First-principles data

Formula  System  Theory  Remark  Si 2p3/2 core-level binding energy (CLBE, from the surface's pre-adsorption vacuum level, aligned to one measured peak) [eV]  Binding energy offset of the silicon 2p3/2 photoemission peak from the substrate's own peak [eV]
clean Si0.5Ge0.5(100)-p(2×2) with buckled dimers  surface Si atom (bonded to 2 Si and Ge, and to O of the adsorbate; 0.7 Å below the adsorbate-free surface's top heavy atom) beside intact adsorbed iPrOH, surface coverage 0.82 nm⁻²  HSE06 ΔSCF on r²SCAN+rVV10 geometries  one random arrangement of the alloy  105.12  0.89